| Crystal | Symmetry | Case | Method | Remark | Mean electron mass [electron masses] |
|---|---|---|---|---|---|
| KLiCdS2 | C2/m | - | LMBJ | - | 0.44 |
| α-CF₄ | C2/c | - | HSE06+D3 | - | 0.67 |
| AuGaClBr3 | P1 | - | PBEsol+D3 | - | 0.48 |
| orthorhombic Ga₄Al₃Sb₄As₃ | Imm2 | - | PBEsol | - | 0.05 |
| monoclinic Cs₄CdZnGe₂ | C2/m | (001)-plane biaxial strain: -1.5% | PBEsol | - | 0.37 |
| orthorhombic TiO₃ | Cmcm | - | r2SCAN+D3(BJ) | doubtful | 2.96 |
| rhombohedral C₆H₁₂N₃OP | R3m | pressure: 8 GPa | HSE12s | - | 0.87 |
| rhombohedral HfSn₃S₇Se | R3m | ε_biax = -2.4% in the (0001) plane, all other strains zero | r2SCAN | - | 0.38 |
| trigonal Ga₃AlN₄ | P3m1 | - | PBEsol | - | 0.21 |
| orthorhombic CaLaAuSSe₂ | Cmcm | pressure: 4 GPa | PBEsol | doubtful | 0.24 |
| RbSr2BiO5 | Immm | - | LAK | - | 0.57 |
| hexagonal RbAs₄N₃O₆ | P6/mmm | - | r2SCAN+D3(BJ) | - | 0.42 |